DFT results

DD-PBE0 + transition-state theory with r2SCAN prefactors run on H interstitial in 3:1:2 (In:Ga:Zn) amorphous In-Ga-Zn oxide, sample #3, 168 atoms (remark: a learned potential made the glass; the activation energy is too high, to judge by measurements; corrected for the glass's own relaxation) finished: log10 of the defect diffusion coefficient in cm²/s for charge state +1 at 100 °C = -18.4, log10 of the defect diffusion coefficient in cm²/s for charge state +1 at 200 °C = -14.7, log10 of the defect diffusion coefficient in cm²/s for charge state +1 at 300 °C = -12.3, log10 of the defect diffusion coefficient in cm²/s for charge state +1 at 400 °C = -10.7
HISS run on cubic C (carbon) [Fd3̄m], complex formed by a substitutional arsenic impurity and a hydrogen interstitial defect, net spin moment: 1 μB for charge +1, 0 μB for charge 0, metastable defect configuration for charge +1 (remark: the pair isn't bound at some charges; such values missed their lab check) finished: reorganisation energy λ for q = +1, starting at the q = 0 equilibrium geometry = 0.48 eV, Huang-Rhys parameter for charge state +1, from the relaxed geometry of charge state 0 = 8.3, 1D effective phonon energy ħΩ, charge +1, +1/0 CCD = 58 meV, reorganisation energy λ for q = 0, starting at the q = +1 equilibrium geometry = 0.58 eV, Huang-Rhys parameter for charge state 0, from the relaxed geometry of charge state +1 = 7.6, 1D effective phonon energy ħΩ, charge 0, +1/0 CCD = 77 meV
PBEsol on HSE06 geometries run on Si₃N₄-covered Si(001), Si vacancy (charge -1; spin moment 1 μB; 3.8 Å into the Si from the interface; nearest its centre are Si at 2.1 Å, Si at 2.2 Å and Si at 2.3 Å) in a stack (remark: atoms' shifts narrowly missed their lab check; one small model of the interface; atoms move off their sites) finished: change in initial-state Si 2p binding energy caused by the defect at one atom 2.1 Å from its centre = -0.49 eV, change in initial-state Si 2p binding energy caused by the defect at one atom 2.2 Å from its centre = -0.38 eV, change in initial-state Si 2p binding energy caused by the defect at one atom 2.3 Å from its centre = -0.04 eV, change in initial-state Si 2p binding energy caused by the defect at one atom 2.6 Å from its centre = 0.48 eV, change in initial-state Si 2p binding energy caused by the defect at one atom 3.4 Å from its centre = -0.01 eV, change in Si 2p binding energy on introducing the defect (initial-state model, single atom, lower in value of 2 kinds of site 3.6 Å from the defect centre) = -0.52 eV
r2SCAN meta-GGA run on a-In-Ga-O (cation ratio In:Ga = 1:5), Ga atom (bonded to 4 O; 2.91 Å from the defect) at interstitial H (charge -1; as a hydroxyl; nearest metals Ga at 2.4 Å, In at 2.6 Å, Ga at 2.6 Å, Ga at 2.9 Å and In at 3.2 Å) (remark: such values missed their lab check; a learned potential made the glass; metals trap two of the electrons, and in HSE06 such forms are almost never as stable as charge +1; includes a lasting rearrangement of the glass) finished: ⁷¹Ga QCC (C_Q) = 12.0 MHz, asymmetry ηQ of the quadrupole coupling tensor = 0.42
rev-vdW-DF2 run on SiHF₂* → SiHF* + F* on Ir(100) (remark: not checked against measurements) finished: surface reaction energy ΔE, each adsorbate in its own cell = 0.66 eV
HSE06 on r2SCAN+rVV10 geometries run on 180° (112̄0) domain wall in the R3c phase of LiNbO₃, Y-oriented 180° wall, strained biaxially by +3% normal to the polar axis (remark: not checked against measurements) finished: domain wall energy per unit area = 160.5 mJ/m², domain-wall migration barrier per unit area = 35.2 mJ/m²
HSE06 hybrid DFT run on wurtzite aluminum nitride [P6₃mc], complex formed by substitutional calcium on the aluminum site and substitutional magnesium on the aluminum site, charge +1, spin 3/2, about Cs symmetry, nucleus: N with 2 Al at 1.86 to 1.87 Å, 1 Mg at 2.11 Å and 1 Ca at 2.20 Å, with the most spin (remark: a state with opposed spins is lower; the ground state is unsure) finished: ¹⁴N Fermi contact hyperfine constant = 6.25 MHz, ¹⁴N anisotropic hyperfine constant b (A∥ = a + 2b) = 11.8 MHz, ¹⁴N quadrupole coupling constant e²qQ/h = 5.83 MHz, asymmetry of the EFG tensor = 0.20, atomic spin population (Voronoi partitioning) = 0.771 electrons, s-orbital spin population in the atom's PAW sphere = 0.017 electrons
RPBE on r2SCAN geometries run on TiSi [Pnma], Mo migration by the interstitial mechanism, axes b < c < a (remark: not checked against measurements) finished: energy barrier for migration parallel to [010] = 0.80 eV, 3D migration barrier = 1.15 eV, formation energy of the highest transition state for Mo migration, referenced to bulk Mo = 5.82 eV, relative energy of the true interstitial configuration, referenced to the most stable configuration with the atom on a host site = 0.14 eV, direct interstitial hopping barrier (no intermediate substitutional configuration) = 0.66 eV
HSE06 ΔSCF on r2SCAN+rVV10 geometries run on hydroxylated m-ZrO₂(001) at a bridging OH coverage of 7.5 nm⁻², surface Zr atom (bonded to 6 O, and to Cl of the adsorbate; 1.1 Å below the adsorbate-free surface's top heavy atom) beside the adsorbed product of the step O-H* + AlMe2Cl → O-AlMeCl* + CH4, at a coverage of 0.93/nm² (remark: its lab check passed, but had no case like this; its calibration, in a metal, may not carry over; the product may have lower forms; less sure for a transition metal in a compound) finished: Zr 3d5/2 core ionization energy (relative to the vacuum level of the surface with no adsorbate, calibrated using one experimental peak) = 186.67 eV
collision-limit rate theory on PW6B95-D3(BJ)//ωB97X-D3(BJ) run on the gas-phase insertion HfI4 + SiF2 → Hf(SiF2I)I3 (remark: the same calculation in ωB97M-V missed its lab check on rates; no saddle was found, and the real rate may be far lower; may be far slower at low pressure; the bond is only partly broken in the product) finished: upper limit to log₁₀ k at 100 °C (high-pressure limit, k in cm³ molecule⁻¹ s⁻¹) = -9.6, upper limit to log₁₀ k at 200 °C (high-pressure limit, k in cm³ molecule⁻¹ s⁻¹) = -9.6, upper limit to log₁₀ k at 300 °C (high-pressure limit, k in cm³ molecule⁻¹ s⁻¹) = -9.9, upper limit to log₁₀ k at 400 °C (high-pressure limit, k in cm³ molecule⁻¹ s⁻¹) = -10.3
HSE06 hybrid DFT run on an O vacancy with added N near the interface of monoclinic HfO2(001) on amorphous SiO2, 1.5 Å into the monoclinic HfO2 from interface 1 (remark: one site in one model; the defect moves or rebonds away from this site; this method missed its lab check) finished: isotropic 14N hyperfine splitting constant of the atom bearing the most spin density, in the +3 charge state = 29.5 MHz
r2SCAN meta-GGA run on a-Ga-Zn-O (cation ratio Ga:Zn = 2:1), O atom (bonded to 2 Ga and 1 Zn; 3.72 Å from the defect) at an O vacancy holding two H (charge 0; as two H on metals; the missing O was bonded to 2 Ga and 2 Zn; nearest metals Zn at 1.7 Å, Ga at 2.0 Å, Ga at 2.2 Å, Zn at 2.4 Å and Zn at 3.5 Å) (remark: such values missed their lab check; a learned potential made the glass) finished: ¹⁷O quadrupole coupling constant (C_Q) = 6.56 MHz, asymmetry ηQ of the quadrupole coupling tensor = 0.71